r²SCAN run on TiS (space group #109) finished: heat of formation = -1.64 eV per atom; vs experiment: TiS (hexagonal, P63/mmc): formation enthalpy -269 kJ/mol (298 K)